monoclinic Hf4MnNiP2 (No. 6) was studied in r2SCAN meta-GGA, where its V/N equals 16 Å^3/atom.

Within r2SCAN meta-GGA, orthorhombic Gd2YMg3Rh2Pd (No. 38) is found to have a formation energy from the elements of -0.6 eV atom⁻¹.

Within r2SCAN meta-GGA, Ca2La3 (R-3m) is found to have a G-modulus of 12.8 GPa, a Young modulus of 31.8 GPa, a Poisson coefficient of 0.24, a density ρ of 4.10 g/cc, a bulk modulus B of 20.7 GPa and a universal elastic anisotropy index of 1.8.

Within r2SCAN meta-GGA, tetragonal ordered MgHf0.5Zr0.5 (No. 99) is found to have a formation energy from the elements of 0.0 eV atom⁻¹.

monoclinic Na4PbSi2Te6 (No. 5) was studied in HSE06 hybrid DFT, where its calculated direct gap Eg^dir equals 2.38 eV, its calculated band gap including spin-orbit coupling equals 1.78 eV and its calculated lowest direct bandgap including spin-orbit interaction equals 2.13 eV.

Within r²SCAN+rVV10, triclinic C22H24Cl4Cu2N6S2 (No. 2) is found to have an effective mass of holes at 8° to the ac-plane normal of 32 m0 and a hole effective mass at 8° from the a axis of 47 m0.

tetragonal Mg2RhPd (No. 123) was studied in r2SCAN meta-GGA, where its DOS at EF equals 0.25 per eV per atom.

Within HSE06 hybrid DFT, tetragonal K2PbHgF6 (No. 99) is found to have a calculated band-gap energy of 3.0 eV.